Computed values

N,N'-dimethylacetamidine adsorbed on α-cristobalite SiO2(101) with 4.9 single silanols per nm², coverage 0.61 per nm², reacted: C4H11N2 (with H from the surface, unbound) by rev-vdW-DF2//r2SCAN+rVV10 (remark: the same calculation in r2SCAN+rVV10 missed its lab check; other products may be lower) => energy change on reactive adsorption of the gas-phase molecule (negative if exothermic) -1.31 eV
atomic H adsorbed on Ge(110), with one H on each top Ge atom, coverage 0.74 per nm², reacted: H2 (with H from the surface, unbound) by HSE06-D3//r2SCAN+rVV10 (remark: not checked against measurements; other products may be lower) => energy change on reactive adsorption of the gas-phase molecule (negative if exothermic) -1.44 eV
atomic S adsorbed on β-Si3N4(0001) with 6.0 NH2 and 6.0 NH per nm², coverage 0.67 per nm², reacted: NSH2 (with NH2 from the surface, on Si) by r2SCAN+rVV10 (remark: not checked against measurements; other products may be lower) => energy change on reactive adsorption of the gas-phase molecule (negative if exothermic) -2.08 eV
SiH$_{3}$Cl on clean Ru(0001), coverage 0.99 per nm², reacted: split into SiCl (on Ru) and 3 × H (on Ru), 3 Si-H bonds opened by r2SCAN+rVV10 (remark: this method missed its lab check) => energy change on reactive adsorption of the gas-phase molecule (negative if exothermic) -3.97 eV
Si(100)-(2×1) with one Cl on each dimer atom and adsorbed SiF$_{2}$, coverage 0.85 per nm², reacted: SiF2Cl (with Cl from the surface, on Si) by RPBE-D3//r2SCAN+rVV10 (remark: not checked against measurements; other products may be lower) => energy change on reactive adsorption of the gas-phase molecule (negative if exothermic) -1.41 eV
TiCl$_{4}$ adsorbed on bare rutile-phase GeO$_{2}$(110), coverage 0.93 per nm², reacted: split into TiCl3 (on Ge and O) and Cl (on Ge), 1 Ti-Cl bond opened by HSE06-D3//r2SCAN+rVV10 (remark: not checked against measurements; depends on the slab's thickness; other products may be lower) => energy change on reactive adsorption of the gas-phase molecule (negative if exothermic) -2.23 eV
SF6 adsorbed on bare CoSi2(111), ending in a Si-Co-Si trilayer, coverage 0.91 per nm², reacted: split into SF3 (on Co) and 3 × F (on Si), 3 S-F bonds opened by r2SCAN+rVV10 (remark: not checked against measurements; other products may be lower) => energy change on reactive adsorption of the gas-phase molecule (negative if exothermic) -5.48 eV
trisilylamine adsorbed on Ir(111), with a quarter layer of O in fcc hollows (2×2), coverage 0.98 per nm², reacted: split into Si3NH4 (on Ir and O) and 5 × H (on Ir), 5 Si-H bonds opened by rev-vdW-DF2 (remark: not checked against measurements; other products may be lower) => energy change on reactive adsorption of the gas-phase molecule (negative if exothermic) -6.15 eV
WCl$_{5}$ adsorbed on TiN(111) terminated by a complete O layer on the sites of the next N layer, coverage 1.08 per nm², reacted: split into WCl4 (unbound) and Cl (on Ti), 1 W-Cl bond opened by r2SCAN+rVV10 (remark: not checked against measurements; an idealized termination; other products may be lower) => energy change on reactive adsorption of the gas-phase molecule (negative if exothermic) -1.14 eV
GeCl$_{4}$ on clean Rh(111), coverage 1.01 per nm², reacted: split into Ge (on Rh) and 4 × Cl (on Rh), 4 Ge-Cl bonds opened by r2SCAN+rVV10 (remark: this method missed its lab check) => energy change on reactive adsorption of the gas-phase molecule (negative if exothermic) -5.38 eV
B$_{2}$H$_{6}$ adsorbed on the bare a-InGaZnO$_{4}$ surface (a = amorphous), coverage 0.86 per nm², reacted: split into B2H5 (on O) and H (on O), 1 B-H bond opened by rev-vdW-DF2//r2SCAN+rVV10 (remark: not checked against measurements; electrons probably enter the slab's conduction band, so it's sensitive to the cell and method; one small patch, and a learned potential made the glass; other products may be lower) => energy change on reactive adsorption of the gas-phase molecule (negative if exothermic) -1.62 eV
atomic N adsorbed on hydroxylated β-Ga2O3(010), with 5.8 terminal OH and 5.8 bridging OH per nm², coverage 0.73 per nm², reacted: NOH (with OH from the surface, on Ga) by HSE06-D3//r2SCAN+rVV10 (remark: not checked against measurements; other products may be lower) => energy change on reactive adsorption of the gas-phase molecule (negative if exothermic) -1.77 eV
Mo(NMe2)4 adsorbed on bare W(110), coverage 0.88 per nm², reacted: split into MoC8H22N4 (on W) and 2 × H (on W), 3 C-H bonds opened and 1 Mo-H bond formed by rev-vdW-DF2 (remark: the same calculation in r2SCAN+rVV10 missed its lab check; other products may be lower) => energy change on reactive adsorption of the gas-phase molecule (negative if exothermic) -6.16 eV
clean alpha-phase Al$_{2}$O$_{3}$(0001) substrate after NbCl$_{5}$ adsorption, coverage 0.73 per nm², reacted: split into NbCl4 (on Al and O) and Cl (on Al), 1 Nb-Cl bond opened by ωB97M-V//r2SCAN+rVV10 (remark: not checked against measurements; other products may be lower) => energy change on reactive adsorption of the gas-phase molecule (negative if exothermic) -3.69 eV
Hf(NMe2)4 adsorbed on hydroxylated wurtzite ZnO(10-10), with 3.0 terminal OH, 3.0 bridging OH and 3.0 H2O per nm², coverage 0.75 per nm², reacted: HfC8H25N4 (with H from the surface, on O) by ωB97M-V//r2SCAN+rVV10 (remark: not checked against measurements; other products may be lower) => energy change on reactive adsorption of the gas-phase molecule (negative if exothermic) -2.47 eV
SiMe3(OH) adsorbed on bare cubic TaN(100), distorted, coverage 0.65 per nm², reacted: split into SiC3H9 (on N) and OH (on Ta), 1 Si-O bond opened by r2SCAN+rVV10 (remark: this method missed its lab check; the thin slab distorts; the surface is metastable, as it has a lower form; other products may be lower) => energy change on reactive adsorption of the gas-phase molecule (negative if exothermic) -1.63 eV